DFT results

Within GGA-PBEsol, CaLaS2F in P4/nmm, No. 129 (remark: doubtful: the cell is unstable against strain in DFT) is found to have an elastic tensor component C11 of 106.0 GPa, an elastic tensor component C12 of 40.99 GPa, an elastic tensor component C13 of 43.00 GPa, an elastic tensor component C33 of 93.72 GPa and an elastic tensor component C44 of -37.49 GPa.
InAl2GaP4 in Pmm2 was studied in GGA-PBEsol, where its static εr equals 11.9.
Within GGA-PBEsol, NaAlSnO4 in I-4, No. 82 (remark: without LO-TO splitting) is found to have a highest optical phonon frequency at Γ of 782 cm^-1.
vacancy-ordered double perovskite Rb2SnBr6 in Fm-3m, No. 225 was studied in GGA-PBEsol, where its volume per atom equals 33.3 A^3/atom.
TiGa2Al in I-4m2 was studied in PBEsol+DMFT, where its highest long-lived on-site d-electron moment in the paramagnetic (PM) phase equals 0.129 μ_B, its instantaneous d-shell moment (maximum over sites) equals 1.653 μ_B and its quasiparticle mass enhancement equals 1.127.
ordered Mg0.75Zn0.25Te in P-43m, No. 215 (+4.5% equibiaxial strain in (111), other strain components zero) was studied in WC, where its strain energy Es equals 35.02 meV/atom and its average in-plane normal stress (+ tensile, − compressive) equals 3.521 GPa.
Within r²SCAN, Al5N2AsSb2 in Cm, No. 8 is found to have a ΔEf of -0.51 eV/atom.
NbMoN in P4/nmm, No. 129 was studied in HISS, where its lowest optical-branch frequency at the BZ center (negative for an imaginary mode) equals 150.7 cm^-1.